lanthanum diselenide [Pma2, #28], As_Se center (site 4 of 4), 1/16 substitution | r²SCAN | lattice parameter a 8.475 angstrom | unit-cell parameter b 4.253 angstrom | c 8.714 angstrom | average nearest-neighbor distance at the 2-coordinate dopant site 2.486 angstrom | change in cell volume per atom -0.456 %
VBa2O4 [P21/c, #14], Br_O center (site 4 of 4), 1/16 substitution | HSE06 | lattice parameter a 6.193 angstrom | unit-cell parameter b 7.673 angstrom | c 12.21 angstrom | avg. dopant–NN distance 2.733 angstrom | change in cell volume per atom 7.568 %
InPd4Y5 [P4/mmm, #123] | r²SCAN | lattice parameter a 3.521 angstrom | c 18.12 angstrom
Ba3Rh4Sn4 [I-42m], Ga substituting for Sn, 1 in 12 | r²SCAN | lattice parameter a 8.237 angstrom | c 8.235 angstrom | average nearest-neighbor distance at the 4-coordinate dopant site 2.601 angstrom | change in cell volume per atom -0.905 %
AlSc2Y3N6 [Cm, #8] | r²SCAN | lattice parameter a 14.65 angstrom | unit-cell parameter b 3.256 angstrom | c 6.526 angstrom | cell angle beta (conventional cell) 102.4 °
In4Al3P3As4 [Cm], Ge substituting for Al (site 2 of 3), 1 in 9 | r²SCAN | lattice parameter a 7.174 angstrom | unit-cell parameter b 4.140 angstrom | c 23.66 angstrom | average nearest-neighbor distance at the 4-coordinate dopant site 2.523 angstrom | change in cell volume per atom 0.476 %
CuPt3Ca2 [R-3m, #166], Li_Cu center, 1/4 substitution | r²SCAN | lattice parameter a 5.483 angstrom | c 12.49 angstrom | average nearest-neighbor distance at the 6-coordinate dopant site 2.624 angstrom | change in cell volume per atom 0.295 %
delta-AuSn [P63/mmc] | r²SCAN | lattice parameter a 4.355 angstrom | c 5.614 angstrom [experiment: a = 4.322, c = 5.523 Å (hP4)]